DFT results

Within GGA-PBEsol, a (001)-cut slab of ZrMnGe (about 14 Å thick (on the ordered crystal's own axes)) is found to have a magnetization M of 0.39 μB/atom.
Within GGA-PBEsol, a (001) film of FeCoNi (about 11 Å thick (on the ordered crystal's own axes), with Al for the outermost Fe) is found to have a magnetization M of 1.20 μB/atom.
Within PBEsol+SOC, cubic Cr$_{2}$FeAl (F$\bar{4}$3m) (remark: doubtful) is found to have a magnetization M of 0.26 μB/atom.
orthorhombic Mn$_{8}$Ga$_{3}$Ge (Amm2) was studied in GGA-PBEsol, where its magnetization M equals 1.14 μB/atom.
The (11-20) surface of Co2Cu3Al2 (R3m) (3.9 Å film) was studied in r²SCAN, where its magnetization M equals 0.57 μB/atom.
Within r²SCAN+SOC, NpTe (Fm-3m) is found to have a magnetization M of 2.10 μB/atom.
DyCuSb2 (P4/nmm) was studied in rMS-RPBEl, where its magnetization M equals 1.17 μB/atom.
Within GGA-PBEsol, a (100) slab of tetragonal UNi$_{2}$As$_{2}$ (P4/nmm) (8.3 Å film) is found to have a magnetization M of 0.41 μB/atom.
A (0001)-cut slab of MnIr$_{2}$Al$_{4}$ (about 13 Å thick (on the ordered crystal's own axes), with Ga for the outermost Al) was studied in r²SCAN, where its magnetization M equals 0.46 μB/atom.
Within HSE, a (100)-cut slab of WRh$_{2}$Co (about 8 Å thick ({0001} on the underlying hexagonal axes)) is found to have a magnetization M of 0.35 μB/atom.
tetragonal Ce$_{2}$TeSeF$_{2}$ (P4mm) was studied in MS-B86bl, where its magnetization M equals 0.33 μB/atom.
A (100) slab of orthorhombic TiHf$_{2}$NbO$_{8}$ (Cmmm) (10.1 Å film) was studied in HSE, where its magnetization M equals 0.08 μB/atom.
A (110) slab of tetragonal Zr$_{3}$Mn$_{2}$Au (P4/mmm) (8.9 Å film) was studied in GGA-PBEsol, where its magnetization M equals 0.35 μB/atom.
The (101) surface of RhCo2Ni2Al5 (P4/mmm) (8.4 Å film) was studied in GGA-PBEsol, where its magnetization M equals 0.11 μB/atom.
Within r²SCAN, a (11$\bar{2}$0) slab of trigonal Co$_{7}$Ni$_{2}$ (P$\bar{3}$1m) (8.5 Å film) is found to have a magnetization M of 1.61 μB/atom.
A (110)-cut slab of Ti$_{4}$RhAg (about 8 Å thick, with Cu for the outermost Rh) was studied in HSE, where its magnetization M equals 0.39 μB/atom.
Within GGA-PBEsol, a (001) film of Ti2Co (about 10 Å thick ({100} on the underlying cubic axes)) is found to have a magnetization M of 0.00 μB/atom.
Within TASK, PbFCl-type NdSeF is found to have a magnetization M of 1.00 μB/atom.
A (010) slab of orthorhombic ErPt (Pnma) (4.4 Å film) was studied in GGA-PBEsol, where its magnetization M equals 1.29 μB/atom.
A (001) slab of monoclinic Tl$_{2}$ReCl$_{2}$Br$_{4}$ (C2/m) (5.9 Å film) was studied in HLE16 (remark: not the ground state), where its magnetization M equals 0.33 μB/atom.
A (100) slab of tetragonal Co$_{2}$B (I4/mcm) (4.9 Å film) was studied in HISS, where its magnetization M equals 1.00 μB/atom.
Within HSE, monoclinic MnSnS$_{3}$ (P2$_{1}$/m) is found to have a magnetization M of 0.96 μB/atom.
Within r²SCAN, the (11-20) surface of TiCoAl2 (R-3m) (4.1 Å film) is found to have a magnetization M of 0.67 μB/atom.
A (110) slab of tetragonal NiTaO$_{4}$ (I4$_{1}$md) (11.6 Å film) was studied in LDA+U, where its magnetization M equals 0.17 μB/atom.